[DFT (r2SCAN)] Bi6WO12 [R-3, No. 148]: atomic volume = 15.5 Å^3/atom